Simulation summary

InHf4MgC2 (#187), cadmium-for-indium substitution, 1-in-4 replacement by MACE-MPA-0 (machine-learned potential) → substitution energy E_sub 0.47 eV
Sc3GaCN (P-3m1), Cd substituting for Ga, 1 in 6 by DFT (r2SCAN) → substitution energy E_sub 0.52 eV
AlPtHf (#189), palladium-for-platinum substitution (next to 3 Al and 6 Hf), 1-in-9 replacement by hybrid DFT (HSE06) → substitution energy E_sub 0.95 eV
In2AsSb (#129), nitrogen-for-arsenic substitution, 1-in-8 replacement by r²SCAN+D3(BJ)-ATM → substitution energy E_sub 1.94 eV
fluorite-type nickel disilicide, lead-for-nickel substitution, 1-in-16 replacement by DFT (r2SCAN) → substitution energy E_sub 6.74 eV
Ga5AlN5As (Cm), C substituting for N (site 3 of 5), 1 in 15 by r²SCAN+D4 (remark: doubtful) → substitution energy E_sub 1.63 eV
L10 PtCo, gold-for-cobalt substitution, 1-in-16 replacement by MACE-MPA-0 (machine-learned potential) → substitution energy E_sub 0.74 eV
SrReO3 (C2/m), V substituting for Re, 1 in 6 by DFT (r2SCAN) → substitution energy E_sub -1.63 eV